DFT results

GaAl2B2As5 (Imm2) by PBEsol → bulk modulus B0 90 GPa
ScYAl2O6 (P-3m1) by PBE → bulk modulus B0 182 GPa